DFT results

Compound  Space group  Theory  Result
Na2TbMoO4(PO4)  #73  DFT (r2SCAN)  electron mass (along a) 2.6 m_e; electron mass (along c) 4.0 m_e
Ba2GeO2S2  P21/m  DFT (r2SCAN)  electron mass (at 2° from c) 0.37 m_e; electron mass (at 2° from the normal to the bc plane) 0.78 m_e; electron mass (along b) 1.2 m_e
TlSbSe2  P21/m  r2SCAN+rVV10  electron mass (along b) 0.13 m_e; electron mass (at 4° from a) 0.14 m_e; electron mass (at 4° from the normal to the ab plane) 0.62 m_e
Cd5GeCl12  #12  r2SCAN+rVV10  electron mass (along a) 0.49 m_e; electron mass (along b) 0.49 m_e; electron mass (normal to the ab plane) 0.80 m_e
C11H7ClN4O  #2  r2SCAN+rVV10  electron mass (at 6° from a) 2.5 m_e; electron mass (at 21° from b) 24 m_e; electron mass (at 15° from the normal to the ab plane) 41 m_e
PbAuO2  #2  DFT (r2SCAN)  electron mass (at 18° from [1−11]) 0.27 m_e; electron mass (at 9° from [110]) 0.39 m_e; electron mass (at 16° from [1−1−1]) 2.4 m_e
Ba2P3  #14  r2SCAN+rVV10  electron mass (along b) 1.3 m_e; electron mass (at 3° from a) 1.6 m_e; electron mass (at 3° from the normal to the ab plane) 3.0 m_e
ZrNbO4  #65  DFT (r2SCAN)  electron mass (along b) 0.65 m_e; electron mass (along c) 1.4 m_e; electron mass (along a) 1.6 m_e
BiMoO4Br  #12  DFT (r2SCAN)  electron mass (at 7° from c) 1.1 m_e; electron mass (along b) 1.3 m_e; electron mass (at 7° from the normal to the bc plane) 5.4 m_e
Li8Fe4O11  #1  r2SCAN+U  electron mass (at 8° from b) 10 m_e; electron mass (at 6° from the normal to the bc plane) 32 m_e
C16H16N2S2  P-1  r2SCAN+rVV10  electron mass (at 25° from the normal to the bc plane) 4.4 m_e; electron mass (at 19° from c) 18 m_e; electron mass (at 17° from [1−1−1]) 21 m_e
NaAg(BF4)2  #148  DFT (r2SCAN)  electron mass (in the ab plane) 0.79 m_e; electron mass (along c) 0.92 m_e
La5As4N  #79  r2SCAN+rVV10  electron mass (in the ab plane) 0.15 m_e; electron mass (along c) 1.9 m_e
Mg(O2)F2  #12  r2SCAN+rVV10  electron mass (along a) 2.5 m_e; electron mass (along b) 5.0 m_e
Bi2MnF8  C2/m  r2SCAN+U  electron mass (along b) 0.66 m_e; electron mass (at 3° from the normal to the ab plane) 0.67 m_e; electron mass (at 3° from a) 1.6 m_e
Ca2Cu3O5  #71  DFT (r2SCAN)  electron mass (along b) 0.96 m_e; electron mass (along a) 9.6 m_e; electron mass (along c) 13 m_e
Lu2WO6  #15  DFT (r2SCAN)  electron mass (at 24° from c) 3.3 m_e; electron mass (at 23° from [101]) 7.3 m_e; electron mass (along b) 16 m_e
Tl2BeSnSe4  #82  r2SCAN+rVV10  electron mass (in the ab plane) 0.99 m_e; electron mass (along c) 0.93 m_e
Na2Ga2GeO6  #12  DFT (r2SCAN)  electron mass (along b) 0.32 m_e; electron mass (along a) 0.32 m_e; electron mass (normal to the ab plane) 0.47 m_e
MgFeGaO4  #74  r2SCAN+U  electron mass (along a) 0.90 m_e; electron mass (along b) 17 m_e
Rb2VOF5  I4mm  DFT (r2SCAN)  electron mass (in the ab plane) 16 m_e
KBiO2  #15  DFT (r2SCAN)  electron mass (at 7° from a) 0.45 m_e; electron mass (along b) 0.51 m_e; electron mass (at 7° from the normal to the ab plane) 1.4 m_e
Cd3V2O8  #64  DFT (r2SCAN)  electron mass (along c) 2.5 m_e; electron mass (along a) 2.8 m_e; electron mass (along b) 3.5 m_e
Cs2LiAsS4  #70  r2SCAN+rVV10  electron mass (along b) 0.78 m_e; electron mass (along a) 1.3 m_e; electron mass (along c) 1.5 m_e